Calculated properties

crystal	system	method	remark	NQCC C_Q for ¹⁷O [MHz]
amorphous In-Ga-Zn oxide (In:Ga:Zn = 3:1:1)	O atom (bonded to 1 In, 1 Ga and 2 Zn at 1.88 to 2.22 Å), defect-free, quenched sample 6	LAK on r2SCAN geometries	such values missed their lab check; a learned potential made the glass	2.76
non-crystalline In-Ga oxide of metal composition In:Ga = 1:5	O atom (bonded to 1 In and 3 Ga; 2.37 Å from the defect) at interstitial H (charge -1; as H on metal; nearest metals Ga at 1.7 Å, In at 1.8 Å, Ga at 2.3 Å, In at 2.8 Å and Ga at 3.6 Å)	LAK on r2SCAN geometries	such values missed their lab check; a learned potential made the glass; usually not the lowest form at this charge	2.72
amorphous In-Ga-Zn oxide (In:Ga:Zn = 2:3:1)	O atom (bonded to 3 Ga; to 2 Ga and 1 Zn without the defect; 3.19 Å from the defect) at an O vacancy holding two H (charge +2; as one H on metal and a hydroxyl; the missing O was bonded to 1 In and 2 Ga; nearest metals Ga at 1.9 Å, In at 1.9 Å, Ga at 3.1 Å, Ga at 3.2 Å and Ga at 3.6 Å)	LAK on r2SCAN geometries	such values missed their lab check; a learned potential made the glass; includes a lasting rearrangement of the glass; the sign means little, as η is near 1	3.65
amorphous In-Ga-Zn-O (In:Ga:Zn = 1:1:4)	O atom (bonded to 1 In, 1 Ga and 1 Zn; 2.65 Å from the defect) at interstitial H (charge +1; as a hydroxyl; nearest metals Zn at 2.3 Å, Ga at 2.6 Å, Ga at 2.7 Å, In at 2.9 Å and Zn at 2.9 Å)	HSE06 on r2SCAN geometries	such values missed their lab check; a learned potential made the glass	4.83